Computed values

formula & system & functional & remark & Bader effective charge of the S being attacked [e] & Bader charge q(S) of the leaving atom [e] & QTAIM charge of the molecule's attacking H atom [e] & AIM charge on the hydrogen atom being transferred [e] \\
\hline
GeS2 glass & reaction S-S + H2 → S-H + H-S of one molecule with one S-S bond, at one 2.05 Å bond picked for a low transition state and as typical, with the attacked S bonded to 1 S and 1 Ge, and the leaving S to 1 S and 1 Ge at an angle of 100° to the bond, at the transition state & r2SCAN+rVV10 & a learned potential made the glass; other bonds change too & -0.22 & -0.69 & -0.18 & 0.17 \\